Computed values

tetragonal (P42/nmc) Hf0.5Zr0.5O2 doped with 12.5 at.% Ti (cation basis), in-plane cell vectors of the polar phase's (111) plane scaled by +2% biaxial strain, own orientation of lowest energy, one special quasi-random Hf14Zr14Ti4O64 cell / r2SCAN+rVV10 (remark: the tetragonal cell is distorted, and is tetragonal only on average) / Z*(Ti), mean 5.27 e / Z*(Hf), mean 5.30 e / Z*(Zr), mean 5.38 e / Z*(O), mean -2.67 e
aminated monoclinic HfO2(001), with 3.8 bridging NH2 and 3.8 bridging OH per nm², F atom (bonded to C; one of 6 alike) of intact adsorbed hexafluoroacetylacetone (enol), coverage 0.95 per nm² / r2SCAN ΔSCF on r2SCAN+rVV10 geometries (remark: not checked against measurements; the surface is metastable, as it has a lower form; at best metastable, as a reacted form is lower; a bond of the surface opens) / F 1s binding energy shift with respect to F bonded to C in Hhfac vapor, average of 6 like atoms -1.89 eV / initial-state part of the F 1s shift (relative to F bonded to C in gaseous Hhfac, a mean over 6 such atoms) -1.23 eV / final-state (screening) part of the F 1s shift (relative to F bonded to C in gaseous Hhfac, a mean over 6 such atoms) -0.66 eV
Mo(CO)6(ads) on clean Ti(0001), molecular adsorption, coverage 0.84 nm⁻² / r2SCAN+rVV10 (remark: may include a change of the slab's magnetic state; the slab's magnetism is unchecked; the slab's magnetism is probably much exaggerated; at best metastable, as a reacted form is lower in r2SCAN+rVV10) / adsorbate-induced work-function shift, Δφ 0.79 eV / unsigned net spin moment of the adsorbate by Hirshfeld population analysis 0.03 μB
O_i near the a-La2O3/a-SiO2 interface, distance to interface 1 = 1.8 Å, in a-La2O3, CN(La) = 4 at q = +2, CN(La) = 4 at q = -2 / hybrid DFT (HSE06) (remark: one site in one model; the defect moves or rebonds away from this site; this method missed its lab check) / isotropic part of the 17O hyperfine tensor at the atom with the largest spin, charge state -1 -75.2 MHz
bare Ge(100), with buckled dimers (p(2×2)), surface Ge atom (bonded to 3 Ge, and to N of the adsorbate; 0.6 Å below the adsorbate-free surface's top heavy atom) beside intact adsorbed benzotriazole, coverage 0.78 per nm² / r2SCAN+rVV10 / smallest bond length d(Ge–Ge) 2.46 Å / longest Ge-Ge bond distance 2.57 Å / Ge–N bond length to the adsorbate 2.05 Å
bixbyite In2O3, C substituting for O neighboring Ti substituting for In, charge +2, spin 1/2, on the In site with 6 O at a mean 2.19 Å, about C1 symmetry, nucleus: In with 5 O at 2.12 to 2.16 Å, 3.46 Å from the atom with the most spin / hybrid DFT (HSE06) (remark: the isotropic part lacks core polarization) / principal ¹¹⁵In hyperfine coupling constant of smallest magnitude 36.9 MHz / intermediate-magnitude principal value of the ¹¹⁵In hyperfine tensor 37.3 MHz / largest-magnitude principal component of the indium-115 hyperfine interaction 46.2 MHz
Al(CH3CH(CH2)CH3)3* → Al(CH3CH(CH2)CH3)2* + CH3CH(CH2)CH3* on Al-terminated Ni2Al3(10-11) / harmonic transition-state theory on RPBE//rev-vdW-DF2 (remark: the reactant is unbound in this method, so this means little) / log10 of the forward rate constant in s⁻¹ at 200 °C 12.7 / log10 of the forward rate constant in s⁻¹ at 300 °C 12.7 / log10 of the forward rate constant in s⁻¹ at 400 °C 12.7
InGaZnO4 (space group P2/m), Rh substituting for Ga, Ga and Zn ordered in rows, charge 0, spin 1, about Cs symmetry, nucleus: O with 2 Zn at 1.96 to 1.97 Å, 1 Rh at 2.02 Å and 1 Ga at 2.08 Å, 2.02 Å from the atom with the most spin / hybrid DFT (HSE06) / ¹⁷O Fermi contact term -29.7 MHz / ¹⁷O anisotropic hfi parameter (A∥ − a)/2 7.78 MHz / C_Q(¹⁷O) -2.91 MHz / EFG asymmetry parameter η 0.89 / net spin within the atom's Voronoi cell 0.187 electrons / s-orbital spin population in the atom's PAW sphere 0.008 electrons